[DFT (PBE)] GeO2 in P6_3/mmc, No. 194: ρ = 2.709 g cm⁻³, mean distance to the closest neighbouring atom = 1.733 angstrom, length of lattice vector a = 5.661 angstrom, c-axis lattice parameter = 9.243 angstrom, mean Ge-site bond distance (CN = 4) = 1.733 angstrom; vs measured: GeO2 (amorphous): density 3.67 g/cm³
[DFT (PBEsol)] Cu in Fm-3m: ρ = 9.215 g cm⁻³, mean distance to the closest neighbouring atom = 2.530 angstrom, length of lattice vector a = 3.578 angstrom, mean Cu-site bond distance (CN = 12) = 2.530 angstrom; vs measured: density 8.93 g/cm³ (cubic, 298 K), a = 3.61 Å (cubic)
[DFT (PBE)] ordered In0.25Al0.75As in P-43m, No. 215, +1.5% uniaxial strain along [001]: ρ = 4.111 g cm⁻³, mean distance to the closest neighbouring atom = 2.517 angstrom, shortest In–X distance (X in the first shell) = 2.641 angstrom, largest In–ligand distance in the first coordination shell = 2.641 angstrom, strain averaged over the two transverse directions = -0.478 %
[DFT (PBEsol)] ScBSF4 in F-43m, No. 216: ρ = 3.434 g cm⁻³, mean distance to the closest neighbouring atom = 1.813 angstrom, length of lattice vector a = 6.817 angstrom, mean Sc-site bond distance (CN = 16) = 2.867 angstrom
[DFT (PBE)] Mn3SnP in R-3m, No. 166: ρ = 6.272 g cm⁻³, mean distance to the closest neighbouring atom = 2.342 angstrom, length of lattice vector a = 5.840 angstrom, c-axis lattice parameter = 8.458 angstrom, mean P-site bond distance (CN = 6) = 2.197 angstrom
[DFT (r2SCAN)] TiZr2O6 in P-3m1, No. 164: ρ = 5.774 g cm⁻³, mean distance to the closest neighbouring atom = 2.117 angstrom, length of lattice vector a = 3.558 angstrom, c-axis lattice parameter = 8.560 angstrom, mean Ti-site bond distance (CN = 8) = 2.112 angstrom
[DFT (r2SCAN)] Ni3In3Sn2 in Pm, No. 6: ρ = 8.329 g cm⁻³, mean distance to the closest neighbouring atom = 2.613 angstrom, length of lattice vector a = 6.525 angstrom, lattice parameter b = 3.534 angstrom, c-axis lattice parameter = 6.624 angstrom, lattice angle β of the conventional cell = 98.44 °
[DFT (PBEsol)] NbW3 in P2/m, No. 10: ρ = 16.66 g cm⁻³, mean distance to the closest neighbouring atom = 2.746 angstrom, length of lattice vector a = 2.752 angstrom, lattice parameter b = 4.495 angstrom, c-axis lattice parameter = 5.276 angstrom, lattice angle β of the conventional cell = 100.1 °
[DFT (r2SCAN)] HfSn2SiO8 in C2/m: ρ = 7.197 g cm⁻³, mean distance to the closest neighbouring atom = 1.902 angstrom, length of lattice vector a = 9.122 angstrom, lattice parameter b = 6.186 angstrom, c-axis lattice parameter = 4.678 angstrom, lattice angle β of the conventional cell = 90.51 °
[DFT (PBE)] Fe4BiP in P4mm, No. 99: ρ = 8.901 g cm⁻³, mean distance to the closest neighbouring atom = 2.350 angstrom, length of lattice vector a = 3.704 angstrom, c-axis lattice parameter = 6.300 angstrom, mean Bi-site bond distance (CN = 9) = 2.717 angstrom
[PBE+D3(BJ)] As4O4SeTe in C2/m, No. 12: ρ = 5.775 g cm⁻³, mean distance to the closest neighbouring atom = 2.042 angstrom, length of lattice vector a = 11.75 angstrom, lattice parameter b = 3.609 angstrom, c-axis lattice parameter = 8.020 angstrom, lattice angle β of the conventional cell = 105.3 °
[rev-vdW-DF2] Mn2PBr in P-6m2, No. 187: ρ = 4.335 g cm⁻³, mean distance to the closest neighbouring atom = 2.312 angstrom, length of lattice vector a = 3.854 angstrom, c-axis lattice parameter = 19.73 angstrom, average first-shell bond length around the Mn site = 2.324 angstrom
[DFT (PBE)] RhCoCuNi in C2, No. 5: ρ = 9.699 g cm⁻³, mean distance to the closest neighbouring atom = 2.503 angstrom, length of lattice vector a = 8.440 angstrom, lattice parameter b = 8.982 angstrom, c-axis lattice parameter = 6.614 angstrom, lattice angle β of the conventional cell = 129.1 °
[DFT (PBEsol)] CsLa2CAs in P4mm, No. 99: ρ = 4.481 g cm⁻³, mean distance to the closest neighbouring atom = 2.833 angstrom, length of lattice vector a = 5.038 angstrom, c-axis lattice parameter = 7.267 angstrom, mean La-site bond distance (CN = 2) = 2.554 angstrom
[DFT-LDA] BiGaN2 in P3m1, No. 156: ρ = 8.339 g cm⁻³, mean distance to the closest neighbouring atom = 2.034 angstrom, length of lattice vector a = 3.301 angstrom, c-axis lattice parameter = 6.473 angstrom, mean Bi-site bond distance (CN = 4) = 2.402 angstrom
[DFT (PBEsol)] ordered CuIn0.5Ga0.5O2 in P-3m1, No. 164: ρ = 6.390 g cm⁻³, mean distance to the closest neighbouring atom = 1.896 angstrom, length of lattice vector a = 3.127 angstrom, c-axis lattice parameter = 11.52 angstrom, mean Ga-site bond distance (CN = 6) = 2.042 angstrom